formula, space group, case, theory, remark, specific surface energy [J m-2]
WFe, P63/mmc, (10-10) surface, DFT (r2SCAN), -, 2.85
orthorhombic Bi1 F2 N1 O1 Po1, Pmm2, (101) surface, DFT (r2SCAN), -, 0.45
PdZnP2, Pca21, (205) surface, DFT (r2SCAN), perhaps lowered by a distortion, 0.75
cubic Co6 Pd1 Pt1, Fm-3m, (331) surface, DFT-PBEsol, -, 2.51
WFe2 Laves phase, -, (10-12) surface, DFT (r2SCAN), -, 2.91
rhombohedral Al1 Cu3 Ga4 N4 V12, R3, (11-23) surface, DFT (r2SCAN), -, 2.68
Rh2P, Fm-3m, (110) surface, DFT-PBEsol, -, 2.01
monoclinic O2 Sb1, C2, (010) surface, DFT (r2SCAN), may be polar, 0.55
tetragonal Cr3 Si8 V1, P4/mmm, (100) surface, DFT (r2SCAN), -, 1.85
monoclinic Cd3 Cs2 S6, C2/c, (31-1) surface, r2SCAN+rVV10, -, 0.34
cubic Mn1 Ti2 V1, Fm-3m, (100) surface, DFT (r2SCAN), -, 1.92
antifluorite Rb2O, Fm-3m, (110) surface, DFT (r2SCAN), -, 0.28